| crystal | space group | theory | highest zone-centre vibration of the computed cell [cm⁻¹] |
|---|---|---|---|
| HfZr2S6 | P-31m | rVV10 | 314.8 |